r2SCAN meta-GGA predicts that Sr2La2Mn3AlSi4B12 (space group C2) has an energy above the convex hull of competing phases of 35 meV per atom and a N(EF) of 0.22 per eV per atom.